Simulation summary

KTe(11$\bar{2}$0) surface in P6$_{3}$/mmc, No. 194 (d$_{slab}$ = 8.3 Å) was studied in DFT-PBEsol, where its E$_{vac}$ − E$_{VBM}$ equals 3.83 eV. Within DFT (LDA), an As dopant on a Ge site (As$_{Ge}$) in Y$_{4}$Ge$_{2}$N in I4/mmm, No. 139 (1 of 10 replaced) (remark: doubtful: it includes the strain energy of another functional's geometry) is found to have a ΔE$_{sub}$ of -0.78 eV. La$_{3}$Zn$_{2}$Al(110) surface in P4/mmm, No. 123 (d$_{slab}$ = 7.8 Å) was studied in BEEF-vdW (remark: doubtful: it includes the strain energy of another functional's geometry), where its surface energy per unit area equals 0.86 J/m2. Hf$_{4}$N$_{5}$ in I4/m, No. 87 was studied in DFT-r2SCAN, where its formation energy per atom equals -1.97 eV per atom. Within BEEF-vdW, the (101) surface of Ta2VMo3 in P4/mmm (9.0 Å film) is found to have a density of states within about 0.2 eV of the Fermi energy of 0.885 states/eV per atom. Within v2-sregTM, MgIrAgIn(110) surface in F$\bar{4}$3m, No. 216 (d$_{slab}$ = 9.1 Å) is found to have a density of states within about 0.2 eV of the Fermi energy of 0.390 states/eV per atom. Sc$_{3}$FeGa$_{3}$Sn$_{2}$ in P$\bar{6}$2m, No. 189 was studied in DFT-r2SCAN, where its atomic volume equals 19.2 Å³ per atom. Zn substituting for In in KInO2 in R-3m (1 in 7) was studied in SevenNet-l3i5 (machine-learned potential), where its ΔE$_{sub}$ equals 1.74 eV. In experiments on bulk IrP2 (arsenopyrite, P21/c), the optical gap is 1.0 eV (powder, 295 K, approximate, diffuse reflectance). IrP$_{2}$(010) surface in P2$_{1}$/c, No. 14 (d$_{slab}$ = 11.6 Å) was studied in DFT-HSE06, where its computed energy band gap equals 0.48 eV. A Pb dopant on a Ga site (Pb$_{Ga}$) (site 1 of 3) in Sr$_{2}$NiZn$_{3}$Ga$_{4}$ in C222, No. 21 (1 of 12 replaced) was studied in DFT-r2SCAN, where its ΔE$_{sub}$ equals 0.46 eV. A slab cut parallel to the (100) plane of Co$_{2}$N (thickness ≈ 8 Å, Cu substituted for the outermost Co) was studied in DFT-HSE06, where its E$_{vac}$ − E$_{F}$ equals 3.91 eV. Within DFT-r2SCAN, HfTi$_{2}$Fe$_{3}$Rh$_{3}$Ga$_{3}$ in Imm2, No. 44 is found to have a formation energy per atom of -0.57 eV per atom.